Formula	Symmetry	Method	Remark	Energy of mixing ΔE<sub>mix</sub> (reference states: SiGe and SnSi, both in space group P21) [meV atom⁻¹]
Sn2Si3Ge	P21	DFT (r2SCAN)	doubtful: it includes the strain energy of another functional's geometry	-28.60